DFT results

Formula	Symmetry	Theory	Result
rhombohedral Rb2LiAg3F12	R-3	r²SCAN shifted to the HSE06 gap	refractive index at long wavelengths 1.68; electronic permittivity 2.82; refractive index at 589 nm 1.72; birefringence at long wavelengths 0.146; birefringence at 589 nm 0.166; Abbe number 20
orthorhombic rubidium triborate (RbB3O5)	P2_12_12_1	r²SCAN shifted to the HSE06 gap	refractive index at long wavelengths 1.54; electronic permittivity 2.38; refractive index at 589 nm 1.55; birefringence at long wavelengths 0.040; birefringence at 589 nm 0.041; Abbe number 84
monoclinic SrHfSi2O7	C2	r²SCAN shifted to the HSE06 gap	refractive index at long wavelengths 1.73; electronic permittivity 3.00; refractive index at 589 nm 1.75; birefringence at long wavelengths 0.042; birefringence at 589 nm 0.044; Abbe number 61
monoclinic Rb2(H6TeO6)(SO4)	P2_1/c	r²SCAN shifted to the HSE06 gap	refractive index at long wavelengths 1.56; electronic permittivity 2.45; refractive index at 589 nm 1.58; birefringence at long wavelengths 0.011; birefringence at 589 nm 0.011; Abbe number 69
trigonal BaPdCr2O8	P-3	r²SCAN shifted to the HSE06 gap	refractive index at long wavelengths 2.31; electronic permittivity 5.36; refractive index at 589 nm 2.54; birefringence at long wavelengths 0.103; birefringence at 589 nm 0.196; onset of direct absorption at 1 per μm 2.77 eV
Cs2TlInCl4	P2/m	r²SCAN+rVV10 shifted to the HSE06 gap	refractive index at long wavelengths 1.83; electronic permittivity 3.33; refractive index at 589 nm 1.88; birefringence at long wavelengths 0.013; birefringence at 589 nm 0.011; Abbe number 22
monoclinic Na5Mo2F13	C2/m	r²SCAN+U shifted to the HSE06 gap	refractive index at long wavelengths 1.52; electronic permittivity 2.30; refractive index at 589 nm 1.53; birefringence at long wavelengths 0.009; birefringence at 589 nm 0.012; Abbe number 49
KAlSb4	Pnma	r²SCAN+rVV10 shifted to the HSE06 gap	refractive index at long wavelengths 3.43; electronic permittivity 11.7; refractive index at 589 nm 4.25; birefringence at long wavelengths 0.338; birefringence at 589 nm 0.581; onset of direct absorption at 1 per μm 0.82 eV
orthorhombic Ca5Te3O14	Cmce	r²SCAN shifted to the HSE06 gap	refractive index at long wavelengths 1.85; electronic permittivity 3.43; refractive index at 589 nm 1.88; birefringence at long wavelengths 0.006; birefringence at 589 nm 0.004; Abbe number 40
monoclinic CuMnGaS3	Cm	r²SCAN shifted to the HSE06 gap	refractive index at long wavelengths 2.53; electronic permittivity 6.41; refractive index at 589 nm 2.80; birefringence at long wavelengths 0.057; birefringence at 589 nm 0.061; onset of direct absorption at 1 per μm 2.24 eV
PbSbO(PO4)	P-1	r²SCAN shifted to the HSE06 gap	refractive index at long wavelengths 2.00; electronic permittivity 3.99; refractive index at 589 nm 2.05; birefringence at long wavelengths 0.072; birefringence at 589 nm 0.081; Abbe number 28
monoclinic CuFe2(P2O7)2	P2_1/c	r²SCAN+U shifted to the HSE06 gap	refractive index at long wavelengths 1.70; electronic permittivity 2.89; refractive index at 589 nm 1.73; birefringence at long wavelengths 0.026; birefringence at 589 nm 0.032; Abbe number 26
triclinic C28H28N2O4	P-1	r²SCAN+rVV10 shifted to the HSE06 gap	refractive index at long wavelengths 1.87; electronic permittivity 3.48; refractive index at 589 nm 1.96; birefringence at long wavelengths 0.596; birefringence at 589 nm 0.744; Abbe number 11
tetragonal Ba2Cu2SeSF2	P4mm	r²SCAN shifted to the HSE06 gap	refractive index at long wavelengths 2.26; electronic permittivity 5.11; refractive index at 589 nm 2.39; birefringence at long wavelengths 0.133; birefringence at 589 nm 0.189; onset of direct absorption at 1 per μm 2.88 eV
Sr2GdRuO6	C2/m	r²SCAN shifted to the HSE06 gap	refractive index at long wavelengths 2.24; electronic permittivity 5.00; refractive index at 589 nm 2.38; birefringence at long wavelengths 0.015; birefringence at 589 nm 0.024; onset of direct absorption at 1 per μm 2.98 eV
triclinic C22H20N6O10Zn	P-1	r²SCAN+rVV10 shifted to the HSE06 gap	refractive index at long wavelengths 1.83; electronic permittivity 3.33; refractive index at 589 nm 1.91; birefringence at long wavelengths 0.581; birefringence at 589 nm 0.719; Abbe number 11